We ran HSE06 on Na$_{2}$BrCl (R$\bar{3}$m, No. 166) and found that its computed band gap is 5.53 eV. When ZnBeTe2 (P-4m2) is calculated with HSEsol, the computed band gap is 2.39 eV. We ran HSE06 on GeAs4Se7 (P-3m1) and found that its computed band gap is 0.61 eV. We ran r²SCAN+rVV10 on monoclinic lead dithiocyanate (Pb(SCN)2) (#15) and found that its computed band gap is 2.86 eV. When Ruddlesden-Popper Sr3Cr2O7 (I4/mmm) is calculated with r²SCAN+U, the computed band gap is 0.51 eV. We ran HSE06 on MgAlH5 (C2221) and found that its computed band gap is 4.38 eV. When 3R-WS$_{2}$ (R3m, No. 160) is calculated with DD-r²SCANH with spin-orbit coupling, the computed band gap is 1.49 eV. In experiments on it, the optical gap is 2.07 eV (3R). When Cs$_{3}$Bi (Fm$\bar{3}$m, No. 225) is calculated with r²SCAN+rVV10, the computed band gap is 0.90 eV. Experiment gives it a band gap of 0.55 eV (β). We ran r²SCAN+rVV10 on (C$_{5}$H$_{9}$N$_{4}$)(CH$_{3}$O$_{3}$S)·H$_{2}$O (P$\bar{1}$, No. 2) and found that its computed band gap is 3.73 eV. When SrGa4O7 (C2/c) is calculated with HSE06, the computed band gap is 4.36 eV. We ran r²SCANh on Ti16Sn8O47Se (Cm) and found that its computed band gap is 1.78 eV. We ran G0W0 with spin-orbit coupling on Na$_{8}$SnSb$_{4}$ (Fd$\bar{3}$m, No. 227) and found that its computed band gap is 1.00 eV.